First-principles data

DFT (PBEsol) predicts that tetragonal V₆Ga₂C (space group I4/mmm, #139) (remark: doubtful: the cell is unstable against strain in DFT) has an elastic constant C11 of 188.7 GPa, an elastic constant C12 of 245.9 GPa, an elastic constant C13 of 166.8 GPa, an elastic constant C33 of 275.3 GPa and an elastic constant C44 of 121.9 GPa.
DFT (PBEsol) gives hexagonal VGaO₃ (space group P6₃/mmc, #194) (remark: doubtful: the cell is unstable against strain in DFT) an elastic constant C11 of 227.9 GPa, an elastic constant C12 of 305.7 GPa, an elastic constant C13 of 138.9 GPa, an elastic constant C33 of 293.8 GPa and an elastic constant C44 of 91.08 GPa.
PET-OMAD-S (machine-learned potential) predicts that cubic AuSnBi (space group F-43m, #216) has an elastic constant C11 of 86.07 GPa, an elastic constant C12 of 56.95 GPa and an elastic constant C44 of -5.19 GPa.
PET-MAD-S 1.6 (machine-learned potential) gives tetragonal Zr₄NbZn₅ (space group P4/mmm, #123) (remark: doubtful: the cell is unstable against strain in DFT) an elastic constant C11 of 111.1 GPa, an elastic constant C12 of 130.3 GPa, an elastic constant C13 of 111.0 GPa, an elastic constant C33 of 129.7 GPa and an elastic constant C44 of 47.94 GPa.
SevenNet-0 (machine-learned potential) gives Hf7Ta (space group Im-3m) (remark: doubtful: the cell is unstable against strain in DFT) an elastic constant C11 of 94.28 GPa, an elastic constant C12 of 99.16 GPa and an elastic constant C44 of -3.81 GPa.
DFT (r2SCAN) predicts that hexagonal Ca₅Ir₃S₉O₃ (space group P-62m, #189) (remark: doubtful) has an elastic constant C11 of 52.11 GPa, an elastic constant C12 of 56.41 GPa, an elastic constant C13 of 35.82 GPa, an elastic constant C33 of 187.3 GPa, an elastic constant C44 of 37.35 GPa and a highest zone-centre vibration of the computed cell of 493.3 cm⁻¹.
DFT (PBEsol) gives Ag2IrF6 (space group P-31m) (remark: doubtful: the cell is unstable against strain in DFT) an elastic constant C11 of 63.33 GPa, an elastic constant C12 of 52.81 GPa, an elastic constant C13 of 61.90 GPa, an elastic constant C33 of 79.30 GPa and an elastic constant C44 of -13.70 GPa.
SevenNet-0 (machine-learned potential) predicts that rhombohedral MgCu₂Zn₄ (space group R-3m, #166) has an elastic constant C11 of 120.4 GPa, an elastic constant C12 of 76.88 GPa, an elastic constant C13 of 53.58 GPa, an elastic constant C33 of 88.48 GPa and an elastic constant C44 of 6.03 GPa.